* Mg2Ir5AlB2 in P4/mbm: DFT-r2SCAN length of lattice vector a 9.384 Å, c-axis length 2.922 Å
* Ga$_2$CuNiIr$_2$Ti$_2$ in P$\bar{4}$m2, neutral Ir on the Cu site (Ir$_\text{Cu}$), 32 atoms per supercell: r2SCAN+SOC DOS near E$_F$ (about ±0.4 eV) 0.575 states/eV per atom
* Ni$_6$ZrSi$_4$ in P$\bar{6}$m2, Ga-for-Si substitution (Ga$_\text{Si}$) (6-fold site), 1-in-12 replacement: DFT-r2SCAN ΔE$_{sub}$ 0.5 eV
* CeZn2Al2 in I4/mmm, (100) surface, 6.2 Å film: DFT-PBEsol (remark: doubtful) calculated energy band gap 0.0 eV